Calculated properties

[LAK] Ru6GeAs (R-3m) (remark: doubtful: it includes the strain energy of another functional's geometry): energy of formation = 0.17 eV per atom
[DFT-PBEsol] hexagonal NbSSe (P-6m2), P-6m2 site ordering, fraction of unlike pairs = 30%: computed band gap = 0.00 eV